Relaxed structures from a DFT study of a Ga vacancy near the interface of SiO2 on the polar faces of GaN

They can include metastable forms and reference structures, such as a clean host or a free molecule. Learned potentials proposed many of the starting structures, and made any amorphous part.

A periodic cell (Ga78H6N75O73Si33, net moment 3 μB), relaxed in r2SCAN:
265
Lattice="11.4786 0 0 -0.4415 11.4701 0 0.483 -0.349 25.1699" pbc="T T T"
N 2.291 8.856 0.425
N 8.451 7.207 0.497
N 4.583 11.123 0.589
N 9.372 4.187 0.692
N 6.239 4.883 0.731
N 3.21 5.739 0.705
N 0.11 6.486 0.706
N 5.4 8.017 0.673
N 1.878 0.469 0.84
N 0.998 3.476 0.846
N 10.702 9.572 0.812
N 7.712 10.362 0.831
N 10.304 1.195 0.899
N 7.188 1.931 0.89
N 4.099 2.73 0.961
Ga 10.247 7.744 1.24
Ga 4.061 9.357 1.202
Ga 3.708 0.89 1.344
Ga 8.004 5.436 1.254
Ga 1.871 7.069 1.259
Ga 7.189 8.554 1.303
Ga 1.019 10.097 1.312
Ga 6.747 0.119 1.375
Ga 8.967 2.437 1.435
Ga 2.752 4.004 1.433
Ga 11.111 4.747 1.359
Ga 4.987 6.204 1.355
Ga 0.552 1.71 1.498
Ga 5.87 3.191 1.519
Ga 9.445 10.894 1.484
N 8.045 5.495 3.239
N 1.889 7.053 3.244
N 10.244 7.785 3.225
N 4.079 9.328 3.198
N 6.739 0.12 3.333
N 3.667 0.896 3.325
N 11.132 4.731 3.317
N 4.977 6.253 3.292
N 7.179 8.536 3.26
N 1.012 10.077 3.275
N 0.569 1.683 3.418
N 8.94 2.439 3.388
N 5.858 3.192 3.434
N 2.754 3.984 3.366
N 9.407 10.845 3.405
Ga 3.209 5.777 3.943
Ga 0.107 6.532 3.901
Ga 8.493 7.268 3.911
Ga 5.406 8.054 3.886
Ga 2.342 8.823 3.924
Ga 10.732 9.545 3.939
Ga 1.901 0.383 3.961
Ga 10.274 1.168 4.025
Ga 7.178 1.896 4.008
Ga 4.072 2.685 3.997
Ga 0.986 3.481 3.994
Ga 9.36 4.246 3.962
Ga 6.306 5.001 3.972
Ga 7.62 10.3 3.961
Ga 4.533 11.083 3.952
N 8.624 7.156 5.827
N 5.236 8.004 5.811
N 1.886 0.388 5.917
N 7.158 1.915 5.947
N 0.985 3.468 5.926
N 9.358 4.241 5.915
N 6.293 4.996 5.923
N 3.222 5.761 5.892
N 0.128 6.528 5.876
N 2.341 8.839 5.89
N 10.748 9.563 5.897
N 7.662 10.469 5.872
N 4.529 11.101 5.92
N 10.281 1.163 5.972
N 4.065 2.697 5.95
Ga 8.926 2.445 6.537
Ga 11.134 4.739 6.526
Ga 1.908 7.045 6.501
Ga 10.268 7.812 6.546
Ga 6.729 0.12 6.582
Ga 3.639 0.9 6.556
Ga 0.586 1.678 6.565
Ga 5.845 3.215 6.556
Ga 2.738 3.996 6.554
Ga 8.025 5.51 6.603
Ga 4.99 6.261 6.581
Ga 4.108 9.338 6.583
Ga 1.009 10.09 6.575
Ga 9.415 10.805 6.559
N 1.927 7.047 8.431
N 6.751 0.146 8.534
N 3.637 0.901 8.511
N 0.603 1.671 8.523
N 8.914 2.45 8.467
N 5.835 3.232 8.505
N 2.711 4.01 8.497
N 11.134 4.716 8.473
N 4.981 6.268 8.539
N 10.264 7.8 8.494
N 4.115 9.321 8.549
N 9.436 10.815 8.504
N 8.025 5.503 8.561
N 1.007 10.094 8.555
N 7.196 8.566 8.785
Ga 10.267 1.178 9.02
Ga 0.159 6.519 8.999
Ga 7.155 1.955 9.136
Ga 4.042 2.729 9.067
Ga 9.368 4.215 9.13
Ga 2.324 8.797 9.145
Ga 4.537 11.133 9.14
Ga 1.901 0.398 9.231
Ga 0.97 3.461 9.185
Ga 6.257 4.985 9.249
Ga 3.205 5.769 9.18
Ga 8.53 7.263 9.2
Ga 5.423 8.021 9.209
Ga 10.741 9.543 9.218
Ga 7.675 10.377 9.171
N 10.23 1.186 10.898
N 0.221 6.522 10.866
N 3.981 2.761 10.952
N 7.119 1.96 11.086
N 9.352 4.204 11.07
N 3.22 5.765 11.105
N 2.366 8.801 11.093
N 7.738 10.381 11.132
N 4.528 11.152 11.122
N 0.896 3.431 11.21
N 8.513 7.262 11.193
N 5.467 8.049 11.247
N 1.923 0.408 11.29
N 6.21 4.957 11.26
N 10.786 9.487 11.258
Ga 4.117 9.343 11.5
Ga 11.101 4.842 11.604
Ga 6.792 0.166 11.713
Ga 3.741 1.051 11.748
Ga 0.43 1.577 11.71
Ga 8.917 2.416 11.672
Ga 5.713 3.121 11.732
Ga 10.351 7.594 11.68
Ga 9.537 10.911 11.691
Ga 2.712 3.999 11.798
Ga 8.013 5.444 11.777
Ga 1.888 7 11.788
Ga 7.266 8.619 11.882
Ga 1.091 10.037 11.922
Ga 4.905 6.264 11.968
O 10.635 6.036 13.06
O 10.964 0.334 13.193
O 4.88 2.044 13.21
H 2.727 3.929 13.322
H 1.67 6.944 13.296
O 8.936 1.992 13.437
O 6.645 -0.155 13.454
O 8.184 5.293 13.566
O 7.399 8.938 13.68
O 1.471 9.775 13.666
O 4.8 6.36 13.794
Si 9.606 5.575 14.246
Si 9.823 0.93 14.26
Si 7.075 10.356 14.406
O 8.503 11.117 14.748
Si 4.963 2.426 14.813
O 6.063 3.639 14.868
O 3.172 8.083 14.9
Si 2.392 9.5 14.944
O 10.142 4.249 14.972
O 3.553 10.649 14.956
Si 3.931 6.671 15.121
O 3.514 2.916 15.335
O 2.811 5.49 15.325
O 9.625 6.832 15.269
O 10.578 1.679 15.477
O 5.438 1.203 15.746
O 0.983 3.496 15.684
O 6.106 10.239 15.716
Si 10.895 3.204 15.942
Si 2.493 4.023 15.932
O 7.37 5.847 16.027
Si 4.742 11.083 15.978
Si 6.781 4.318 16.158
O 1.543 9.568 16.305
Si 8.521 6.95 16.432
O 4.785 6.788 16.536
O 8.19 8.529 16.648
O 7.909 3.3 16.699
O 10.504 9.879 16.849
O 5.625 4.444 17.295
O 10.354 3.353 17.48
O 2.627 4.107 17.517
Si 0.495 9.595 17.506
Si 9.023 9.657 17.482
O 4.229 10.805 17.486
O 8.111 10.981 17.674
Si 5.271 5.935 17.851
O 9.119 6.475 17.859
Si 8.82 3.207 18.047
O 0.519 8.167 18.295
O 0.913 10.796 18.531
O 6.603 6.435 18.679
O 8.57 1.824 18.825
Si 2.748 4.867 18.919
O 4.064 5.82 18.915
Si 4.874 -0.176 19.017
Si 8.008 0.32 18.987
O 9.376 9.2 19.003
O 6.417 0.277 19.138
O 8.355 4.368 19.088
Si 8.137 5.977 19.054
O 1.458 5.804 19.196
O 3.986 1.161 19.272
Si 0.99 7.302 19.587
O 2.903 3.661 19.963
O 4.025 10.049 20
Si 1.193 -0.135 20.06
O 2.266 8.051 20.233
O 1.64 1.406 20.278
Si 3.122 2.1 20.284
O 8.145 11.08 20.332
O 8.598 6.631 20.449
Si 9.43 10.107 20.355
O 10.693 11.105 20.479
O 11.232 7.137 20.643
Si 2.869 9.38 20.936
O 1.682 10.472 21.055
Si 9.771 7.368 21.291
O 9.481 8.954 21.472
O 3.956 2.189 21.662
O 5.342 0.032 22.321
O 3.243 8.932 22.461
Si 4.829 1.471 22.797
O 9.662 6.751 22.811
O 5.729 8.956 23.392
O 4.914 4.462 23.496
O 11.058 4.587 23.53
O 2.321 5.038 23.545
O 1.117 7.645 23.494
O 6.047 2.23 23.562
O 9.772 2.225 23.605
O 8.36 4.413 23.621
O 6.97 6.559 23.639
O 1.115 1.19 23.721
O 7.784 -0.25 23.786
O 4.272 6.904 23.785
O 8.317 8.633 23.819
Si 2.282 8.701 23.769
Ga 5.596 10.696 23.767
O 9.909 10.651 23.813
O 3.694 1.032 23.942
Ga 0.757 5.896 23.915
Si 8.525 7.046 23.927
O 1.633 10.2 23.864
Si 9.787 3.764 24.036
Ga 6.6 3.998 23.954
Ga 10.85 0.893 24.095
Si 3.77 5.377 24.077
Si 5.73 7.555 24.071
Si 2.305 0.279 24.249
Si 8.442 10.168 24.229
H 7.644 1.553 25.034
H 1.49 3.073 24.992
H 11.133 9.346 24.965
H 4.66 2.407 25.115

A periodic cell (Ga78H6N75O73Si33, charge +1, net moment 4 μB), relaxed in r2SCAN:
265
Lattice="11.4786 0 0 -0.4415 11.4701 0 0.483 -0.349 25.1699" pbc="T T T"
N 2.291 8.854 0.421
N 8.451 7.203 0.498
N 4.582 11.122 0.582
N 9.374 4.184 0.688
N 6.238 4.881 0.726
N 3.21 5.737 0.698
N 0.111 6.484 0.697
N 5.4 8.015 0.671
N 1.878 0.468 0.837
N 0.999 3.475 0.839
N 10.704 9.569 0.806
N 7.713 10.36 0.838
N 10.306 1.196 0.893
N 7.188 1.934 0.886
N 4.098 2.729 0.956
Ga 8.003 5.429 1.238
Ga 1.871 7.068 1.244
Ga 10.251 7.741 1.221
Ga 4.058 9.358 1.184
Ga 3.707 0.889 1.331
Ga 11.113 4.746 1.345
Ga 4.985 6.199 1.339
Ga 7.189 8.551 1.286
Ga 1.021 10.097 1.3
Ga 6.743 0.122 1.355
Ga 8.968 2.435 1.422
Ga 2.751 4.003 1.421
Ga 0.555 1.71 1.486
Ga 5.868 3.191 1.51
Ga 9.453 10.896 1.468
N 8.044 5.489 3.232
N 1.89 7.052 3.238
N 10.249 7.784 3.217
N 4.074 9.33 3.19
N 6.736 0.125 3.324
N 3.667 0.896 3.322
N 11.133 4.73 3.311
N 4.974 6.249 3.285
N 7.177 8.535 3.269
N 1.011 10.077 3.27
N 0.572 1.683 3.412
N 8.94 2.438 3.382
N 5.856 3.194 3.43
N 2.753 3.982 3.36
N 9.412 10.848 3.398
Ga 5.39 8.051 3.847
Ga 9.363 4.242 3.948
Ga 3.205 5.774 3.931
Ga 0.112 6.528 3.886
Ga 8.502 7.257 3.869
Ga 2.337 8.822 3.912
Ga 10.734 9.544 3.928
Ga 7.623 10.314 3.911
Ga 4.53 11.085 3.94
Ga 1.901 0.383 3.953
Ga 10.279 1.173 4.01
Ga 7.178 1.902 3.995
Ga 4.07 2.684 3.989
Ga 0.987 3.48 3.984
Ga 6.304 5 3.961
N 8.669 7.11 5.804
N 5.181 7.987 5.792
N 7.679 10.54 5.845
N 1.885 0.386 5.914
N 7.16 1.923 5.94
N 4.064 2.696 5.946
N 0.985 3.467 5.921
N 9.362 4.241 5.908
N 6.293 5 5.92
N 3.217 5.76 5.887
N 0.128 6.523 5.87
N 2.334 8.835 5.885
N 10.746 9.561 5.893
N 4.53 11.098 5.917
N 10.283 1.169 5.964
Ga 8.928 2.446 6.537
Ga 11.139 4.734 6.528
Ga 1.907 7.043 6.502
Ga 6.708 0.153 6.591
Ga 3.634 0.903 6.557
Ga 0.593 1.68 6.566
Ga 5.839 3.216 6.556
Ga 2.737 3.991 6.555
Ga 8.025 5.477 6.613
Ga 4.976 6.237 6.592
Ga 10.301 7.811 6.554
Ga 4.081 9.35 6.591
Ga 1.011 10.093 6.579
Ga 9.448 10.823 6.567
N 1.926 7.048 8.432
N 6.748 0.145 8.536
N 3.637 0.899 8.51
N 0.603 1.67 8.522
N 8.913 2.45 8.465
N 5.835 3.233 8.504
N 2.71 4.009 8.496
N 11.133 4.715 8.473
N 4.982 6.27 8.543
N 10.261 7.8 8.496
N 9.435 10.813 8.505
N 8.023 5.503 8.564
N 4.117 9.32 8.551
N 1.005 10.093 8.558
N 7.194 8.566 8.85
Ga 10.27 1.182 9.027
Ga 0.161 6.516 9.007
Ga 7.154 1.96 9.145
Ga 4.04 2.727 9.074
Ga 9.372 4.211 9.138
Ga 1.901 0.4 9.241
Ga 0.969 3.459 9.194
Ga 3.199 5.766 9.187
Ga 8.545 7.247 9.23
Ga 5.398 8.015 9.246
Ga 2.321 8.797 9.155
Ga 10.743 9.542 9.234
Ga 7.68 10.401 9.196
Ga 4.532 11.134 9.154
Ga 6.254 4.981 9.262
N 10.228 1.184 10.901
N 0.219 6.523 10.87
N 3.98 2.762 10.955
N 7.117 1.961 11.089
N 9.351 4.204 11.073
N 3.219 5.766 11.107
N 2.366 8.802 11.1
N 7.736 10.38 11.143
N 4.526 11.154 11.129
N 0.893 3.431 11.214
N 8.511 7.262 11.205
N 1.922 0.41 11.292
N 6.208 4.957 11.264
N 5.461 8.052 11.262
N 10.783 9.486 11.266
Ga 4.111 9.35 11.531
Ga 11.1 4.843 11.614
Ga 6.788 0.171 11.728
Ga 0.427 1.575 11.725
Ga 8.917 2.415 11.68
Ga 5.71 3.12 11.745
Ga 10.353 7.59 11.705
Ga 9.539 10.913 11.708
Ga 3.739 1.056 11.764
Ga 2.71 3.999 11.804
Ga 8.01 5.44 11.79
Ga 1.887 7 11.794
Ga 7.264 8.617 11.904
Ga 1.09 10.04 11.932
Ga 4.902 6.259 11.984
O 10.627 6.047 13.06
O 10.969 0.343 13.195
O 4.881 2.041 13.212
H 2.726 3.94 13.327
H 1.67 6.937 13.303
O 8.93 1.983 13.438
O 6.642 -0.174 13.46
O 8.184 5.294 13.573
O 7.406 8.93 13.694
O 1.475 9.779 13.67
O 4.805 6.361 13.801
Si 9.824 0.932 14.269
Si 9.605 5.578 14.257
Si 7.079 10.349 14.421
O 8.51 11.111 14.743
Si 4.964 2.429 14.821
O 6.064 3.642 14.866
O 3.17 8.081 14.888
O 10.152 4.244 14.956
Si 2.397 9.502 14.951
O 3.562 10.646 14.951
Si 3.93 6.673 15.129
O 3.513 2.916 15.334
O 2.813 5.489 15.321
O 9.628 6.832 15.277
O 10.578 1.682 15.481
O 5.444 1.202 15.744
O 0.986 3.497 15.684
O 6.109 10.239 15.727
Si 10.898 3.208 15.945
Si 2.494 4.024 15.937
O 7.371 5.853 16.026
Si 4.744 11.083 15.984
Si 6.78 4.324 16.159
O 1.55 9.573 16.309
Si 8.521 6.954 16.44
O 4.782 6.796 16.54
O 8.194 8.534 16.649
O 7.909 3.306 16.697
O 10.508 9.879 16.847
O 5.62 4.451 17.29
O 10.352 3.365 17.477
O 2.628 4.113 17.52
Si 0.498 9.597 17.51
Si 9.03 9.659 17.485
O 4.222 10.81 17.486
O 8.119 10.984 17.672
Si 5.269 5.94 17.856
O 9.118 6.478 17.866
Si 8.818 3.212 18.047
O 0.523 8.167 18.293
O 0.91 10.796 18.537
O 6.602 6.439 18.681
O 8.572 1.827 18.822
Si 2.747 4.872 18.924
O 4.063 5.825 18.918
Si 4.876 -0.173 19.018
Si 8.011 0.323 18.984
O 9.384 9.203 19.006
O 6.42 0.278 19.13
O 8.35 4.37 19.09
Si 8.134 5.979 19.059
O 1.456 5.805 19.202
O 3.989 1.163 19.28
Si 0.99 7.305 19.587
O 2.905 3.665 19.966
O 4.03 10.049 20
Si 1.194 -0.131 20.064
O 2.264 8.055 20.238
O 1.637 1.411 20.279
Si 3.119 2.104 20.284
O 8.147 11.085 20.332
Si 9.431 10.11 20.358
O 8.595 6.63 20.455
O 10.696 11.104 20.495
O 11.231 7.146 20.644
Si 2.872 9.385 20.932
O 1.69 10.481 21.06
Si 9.769 7.373 21.287
O 9.469 8.956 21.477
O 3.948 2.195 21.669
O 5.352 0.039 22.306
O 3.246 8.94 22.462
Si 4.829 1.472 22.79
O 9.668 6.754 22.813
O 5.733 8.955 23.389
O 4.917 4.464 23.49
O 11.062 4.577 23.527
O 2.321 5.034 23.54
O 1.116 7.643 23.491
O 6.044 2.228 23.568
O 9.762 2.219 23.607
O 8.363 4.419 23.625
O 6.97 6.555 23.637
O 1.117 1.194 23.721
Ga 5.596 10.696 23.748
O 7.783 -0.25 23.8
O 4.271 6.905 23.784
O 8.313 8.627 23.832
Si 2.28 8.702 23.758
O 9.911 10.646 23.821
O 3.701 1.016 23.939
Ga 6.601 3.995 23.94
Ga 0.757 5.893 23.897
Si 8.526 7.039 23.92
O 1.621 10.195 23.867
Si 9.788 3.76 24.028
Ga 10.852 0.891 24.081
Si 3.77 5.376 24.066
Si 5.731 7.552 24.062
Si 2.305 0.275 24.241
Si 8.442 10.164 24.229
H 7.642 1.558 25.029
H 1.492 3.072 24.985
H 11.136 9.345 24.959
H 4.663 2.405 25.11

A periodic cell (Ga78H6N75O73Si33, charge +3), relaxed in r2SCAN:
265
Lattice="11.4786 0 0 -0.4415 11.4701 0 0.483 -0.349 25.1699" pbc="T T T"
N 2.312 8.868 0.446
N 8.463 7.189 0.513
N 4.549 11.119 0.575
N 9.378 4.218 0.725
N 3.221 5.777 0.736
N 0.108 6.514 0.728
N 5.399 8.032 0.657
N 1.879 0.49 0.834
N 1.013 3.514 0.844
N 6.241 4.927 0.769
N 10.733 9.555 0.827
N 10.328 1.245 0.893
N 7.196 1.998 0.876
N 4.098 2.752 0.954
N 7.738 10.367 0.952
Ga 6.716 0.187 1.21
Ga 7.187 8.508 1.229
Ga 4.074 9.355 1.208
Ga 3.701 0.913 1.314
Ga 8.007 5.451 1.29
Ga 1.868 7.092 1.264
Ga 10.235 7.738 1.265
Ga 1.055 10.111 1.297
Ga 8.98 2.47 1.423
Ga 2.762 4.036 1.429
Ga 11.123 4.774 1.359
Ga 4.988 6.243 1.381
Ga 9.547 10.939 1.405
Ga 0.582 1.752 1.475
Ga 5.858 3.23 1.513
N 7.184 8.553 3.229
N 6.727 0.179 3.286
N 3.675 0.909 3.316
N 11.139 4.754 3.327
N 8.046 5.551 3.309
N 1.882 7.071 3.266
N 10.206 7.799 3.292
N 4.126 9.32 3.252
N 1.037 10.084 3.278
N 0.592 1.712 3.409
N 8.949 2.477 3.388
N 5.856 3.216 3.433
N 2.77 4.011 3.37
N 4.992 6.311 3.352
Ga 7.648 10.371 3.378
N 9.455 10.885 3.402
Ga 1.909 0.397 3.941
Ga 0.102 6.548 3.914
Ga 2.368 8.826 3.926
Ga 10.762 9.553 3.917
Ga 4.539 11.101 3.91
Ga 10.297 1.225 3.983
Ga 7.189 1.938 3.963
Ga 4.07 2.699 3.986
Ga 1.001 3.512 3.985
Ga 9.37 4.285 3.965
Ga 6.299 5.014 3.981
Ga 3.211 5.804 3.951
Ga 8.45 7.324 3.977
Ga 5.472 8.083 3.951
N 1.875 0.376 5.907
N 10.285 1.212 5.94
N 7.187 1.926 5.912
N 4.059 2.686 5.945
N 0.992 3.505 5.922
N 9.34 4.303 5.921
N 6.279 4.975 5.926
N 3.242 5.802 5.904
N 0.053 6.573 5.894
N 2.447 8.816 5.898
N 10.78 9.553 5.88
N 4.548 11.076 5.891
N 8.215 7.427 6.062
N 5.737 8.04 6.059
Ga 8.934 2.498 6.547
Ga 11.128 4.76 6.547
Ga 1.889 7.048 6.519
Ga 3.604 0.904 6.561
Ga 0.634 1.729 6.575
Ga 5.817 3.232 6.565
Ga 2.75 4.019 6.569
Ga 7.979 5.507 6.638
Ga 5.01 6.24 6.62
Ga 10.188 7.841 6.579
N 7.151 8.423 6.599
Ga 4.217 9.301 6.613
Ga 1.107 10.059 6.592
Ga 9.773 10.937 6.625
Ga 6.518 0.356 6.656
N 7.165 8.447 8.203
N 1.916 7.029 8.435
N 6.747 0.113 8.497
N 3.632 0.872 8.498
N 0.596 1.65 8.517
N 8.91 2.438 8.456
N 5.83 3.187 8.497
N 2.703 3.985 8.501
N 11.128 4.696 8.479
N 10.243 7.786 8.494
N 4.13 9.291 8.547
N 9.437 10.795 8.455
N 8.004 5.454 8.569
N 4.967 6.215 8.553
N 1.014 10.07 8.554
Ga 10.257 1.186 9.04
Ga 0.151 6.497 9.013
Ga 7.658 10.269 9.027
Ga 4.032 2.702 9.088
Ga 8.498 7.225 9.146
Ga 7.169 1.949 9.163
Ga 0.963 3.444 9.22
Ga 9.37 4.2 9.157
Ga 3.185 5.741 9.208
Ga 5.439 7.972 9.159
Ga 2.329 8.764 9.17
Ga 10.76 9.501 9.25
Ga 4.506 11.1 9.167
Ga 1.896 0.381 9.265
Ga 6.24 4.936 9.284
N 10.212 1.155 10.892
N 0.216 6.502 10.865
N 3.976 2.729 10.959
N 7.718 10.301 10.973
N 7.116 1.926 11.078
N 9.345 4.182 11.08
N 3.207 5.74 11.118
N 8.484 7.247 11.101
N 2.371 8.775 11.105
N 4.521 11.123 11.113
N 0.879 3.401 11.228
N 5.495 8.024 11.156
N 10.779 9.462 11.247
N 1.92 0.387 11.29
N 6.2 4.914 11.263
Ga 4.131 9.304 11.497
Ga 11.094 4.828 11.632
Ga 6.807 0.111 11.653
Ga 8.909 2.396 11.691
Ga 10.325 7.56 11.678
Ga 9.512 10.875 11.661
Ga 3.744 1.029 11.793
Ga 0.41 1.536 11.755
Ga 5.704 3.082 11.768
Ga 2.705 3.968 11.82
Ga 8 5.431 11.769
Ga 1.877 6.975 11.817
Ga 7.266 8.587 11.85
Ga 1.091 10.017 11.948
Ga 4.904 6.239 11.963
O 10.582 6.075 13.031
O 10.964 0.319 13.161
O 4.877 2.014 13.215
H 2.738 3.89 13.338
H 1.642 6.922 13.319
O 8.927 1.958 13.434
O 6.266 11.265 13.385
O 8.153 5.347 13.552
O 7.483 8.93 13.618
O 1.47 9.782 13.678
O 4.821 6.446 13.761
Si 9.579 5.592 14.248
Si 9.837 0.916 14.263
Si 7.115 10.328 14.383
O 8.534 11.093 14.739
Si 4.969 2.416 14.833
O 6.058 3.64 14.852
O 10.14 4.231 14.881
O 3.142 8.076 14.903
O 3.576 10.639 14.941
Si 2.395 9.509 14.964
Si 3.949 6.69 15.116
O 2.873 5.468 15.276
O 9.641 6.824 15.286
O 10.613 1.685 15.443
O 3.517 2.89 15.352
O 0.99 3.533 15.625
O 5.482 1.181 15.722
O 6.121 10.208 15.663
Si 10.906 3.224 15.898
Si 2.503 4.028 15.921
O 7.394 5.84 16.026
Si 4.77 11.065 15.967
Si 6.779 4.319 16.154
O 1.555 9.617 16.322
O 4.811 6.809 16.515
Si 8.534 6.952 16.451
O 7.901 3.291 16.685
O 8.205 8.532 16.651
O 10.511 9.889 16.86
O 5.613 4.456 17.275
O 10.354 3.39 17.424
O 2.588 4.146 17.505
Si 0.502 9.618 17.523
Si 9.033 9.659 17.496
O 4.273 10.804 17.48
O 8.104 10.971 17.678
Si 5.276 5.95 17.84
O 9.132 6.489 17.879
Si 8.832 3.216 18.023
O 0.547 8.187 18.301
O 0.902 10.813 18.562
O 6.609 6.434 18.675
O 8.615 1.828 18.801
Si 2.743 4.892 18.912
O 4.057 5.848 18.889
Si 4.896 -0.158 19.011
Si 8.022 0.339 18.982
O 9.396 9.214 19.024
O 6.431 0.317 19.145
O 8.363 4.367 19.073
Si 8.14 5.975 19.058
O 1.46 5.824 19.234
O 3.986 1.163 19.274
Si 1 7.328 19.6
O 2.925 3.678 19.944
O 4.05 10.067 20.001
Si 1.198 -0.113 20.086
O 1.641 1.432 20.299
Si 3.127 2.119 20.273
O 2.269 8.075 20.273
O 8.158 11.112 20.339
Si 9.431 10.125 20.371
O 8.597 6.621 20.464
O 10.71 11.098 20.549
O 11.232 7.192 20.656
Si 2.887 9.414 20.93
O 1.715 10.515 21.082
Si 9.761 7.395 21.278
O 9.423 8.971 21.502
O 3.96 2.22 21.665
O 5.402 0.087 22.284
O 3.273 8.991 22.479
Si 4.849 1.508 22.779
O 9.679 6.778 22.817
O 5.775 8.95 23.348
O 4.913 4.489 23.535
O 1.136 7.66 23.51
O 6.055 2.268 23.581
O 11.072 4.591 23.565
O 2.313 5.038 23.604
O 6.966 6.558 23.636
O 1.123 1.21 23.716
O 9.729 2.249 23.654
O 8.373 4.486 23.676
Ga 5.551 10.673 23.708
O 4.254 6.932 23.789
Si 2.299 8.72 23.755
O 3.723 1.007 23.93
Ga 0.755 5.921 23.908
Si 8.533 7.006 23.92
O 8.315 8.614 23.938
O 1.613 10.2 23.897
O 9.891 10.673 23.892
O 7.734 -0.267 23.975
Ga 6.605 4.04 23.95
Si 5.726 7.558 24.041
Ga 10.857 0.931 24.06
Si 9.789 3.796 24.061
Si 3.765 5.403 24.097
Si 2.314 0.288 24.227
Si 8.44 10.156 24.293
H 7.66 1.668 25.018
H 1.509 3.129 24.988
H 11.188 9.286 24.974
H 4.665 2.436 25.107
